{"formula": "GeO₄Si", "sg": "I4₁md, No. 109", "case": "-1.5% isotropic strain within the (001) plane", "xc": "PBEsol+D3(BJ)", "E_strained − E_unstrained [meV atom⁻¹]": 6.183, "mean in-plane stress (negative in compression) [GPa]": -7.581}